[DFT-r2SCAN] HfGe (hafnium germanide) [Pnma, no. 62], dilute Th dopant: ΔH_sol(Th on Hf site) = -0.30 eV, solution energy of Th on the Hf site at saturation = 1.60 eV, ΔV per Th-for-Hf substitution = 16.8 Å3, Th–vacancy binding energy for Th on the Hf site = 0.12 eV